Calculated properties

crystal, symmetry, functional, remark, result, measured
cesium rubidium potassium hydride Cs₃Rb₂KH₆, "C2/m, no. 12", r²SCAN+rVV10, -, calculated E_gap 2.75 eV, -
intermetallic La₆Ir₃Ag, "P2₁/m, no. 11", r2SCAN meta-GGA, -, elastic constant C46 0.7 GPa, -
Co3 Cu1 O16 P4, "Pm, no. 6", r²SCAN+U, -, shear modulus 38.8 GPa; Young's modulus (Y) 91.5 GPa; Poisson's ratio 0.18; calculated density 3.78 g/cm3; hydrostatic bulk modulus 43.7 GPa; elastic anisotropy index Aᵁ 4.0, -
Ca3Mg2Ag, P4/mmm, r2SCAN meta-GGA, -, bulk modulus K 30 GPa, -
titanium aluminum boride Ti₂AlB₆, "P6/mmm, no. 191", r2SCAN meta-GGA, -, density of states at the Fermi level 0.16 per eV per atom, -
lanthanum antimonide LaSb₃, "Pm3̄m, no. 221", r²SCAN+rVV10, -, density of states at the Fermi level 0.56 per eV per atom, -
Li1 O7 P2 Ti1, "P2₁, no. 4", r²SCAN+U, -, average Bader charge of Li 0.92 e; average Bader charge of Ti 2.17 e; average Bader charge of P 3.89 e; average Bader charge of O -1.55 e, -
LiSrScCl6, P-31c, r2SCAN meta-GGA, -, non-SOC r2SCAN band gap 4.48 eV, -
intermetallic Sc₃MgNi₂, "P4/mmm, no. 123", r2SCAN meta-GGA, "metallic, and in good metals electrons carry most of the heat", ratio of bulk modulus to shear modulus 1.89; vl 5.55 km/s; transverse sound velocity 3.09 km/s; mean sound velocity vm 3.44 km/s; TD 389 K; lower limit of lattice thermal conductivity 0.94 W/m·K, -
sodium calcium hafnium sulfide Na₂CaHfS₄, "P2/m, no. 10", r2SCAN meta-GGA, -, hole effective mass along the b axis 0.33 mₑ; mh* (2° from a) 1.1 mₑ; hole effective mass at 2° from the c* axis 9.7 mₑ, -
Ba4 S11 Sb2 Si1, "Cmc2₁, no. 36", r²SCAN+rVV10, -, electron effective mass m* 1.30 mₑ, -
ZrI2Br, Ama2, HSE06 hybrid DFT, -, magnitude of the largest Zr magnetic moment within atomic spheres 0.24 μB, -
tungsten oxide WO₃, "Pbcm, no. 57", GW (G0W0@r²SCAN), -, calculated E_gap 2.99 eV, "WO3 (phase not stated): band gap 2.7 eV (indirect, approximate)"
rhodium copper boride Rh₂CuB, "Cmcm, no. 63", r2SCAN meta-GGA, -, average Bader charge of Rh -0.18 e; average Bader charge of Cu 0.17 e; average Bader charge of B 0.18 e, -
zinc aluminum chromium sulfide ZnAlCrS₄, "Imma, no. 74", r²SCAN shifted to the HSE06 gap, -, a-axis refractive index at 589 nm 2.73; RI at 589 nm (along b) 2.78; real part of the refractive index for E ∥ c at 589 nm 2.73, -
ThTe3, Cmcm, HSE06 hybrid DFT, -, calculated Eg^dir 1.20 eV; calculated band-gap energy (incl. SOC) 0.70 eV; calculated direct band gap with SOC 1.00 eV, -